formula & symmetry & case & functional & density of states within about 0.4 eV of the Fermi level [states/eV per atom] \\
\hline
Ti2VGe6 & C222 & neutral Vac_Ge (next to 5 Ge, 4 Ti and 1 V), 36-atom cell & DFT (LDA) & 0.538 \\